compound; symmetry; system; functional; remark; result
gas-phase EI fragmentation CrOBr₃ + e⁻ → [CrBr₃]⁺ + O + 2e⁻; -; -; r2SCAN-D4//ωB97X-D3(BJ); "not checked against measurements; a ground state's spin is unsure"; reaction threshold energy from thermochemistry at 0 K 14.02 eV
V3B2; P4/mbm; r2SCAN structure; r2SCAN + Boltzmann transport with a constant relaxation time; this method missed its lab check on Hall coefficients for a constant mean free path; "weak-field ordinary Hall coefficient at 295 K with the magnetic field along the a axis 1.91 ×10⁻¹⁰ m³/C; R_H (ordinary, B → 0, B ∥ c, T = 295 K, negative if electron-like) 3.16 ×10⁻¹⁰ m³/C; low-field ordinary Hall constant at 295 K, averaged over field directions (positive if hole-like) 2.33 ×10⁻¹⁰ m³/C"